{"formula": "Ca/Nb co-doped tetragonal HfO₂ (P42/nmc) with 6.25% Ca and 12.5% Nb on the cation sites", "case": "fully relaxed, single Hf₂₆Nb₄Ca₂O₆₄ SQS", "xc": "r²SCAN+rVV10", "remark": "the tetragonal cell is distorted, and is tetragonal only on average", "Bader charge of Nb (average) [e]": 2.87, "Bader charge of Hf (average) [e]": 2.73, "Bader charge of Ca (average) [e]": 1.59, "Bader charge of O (average) [e]": -1.34}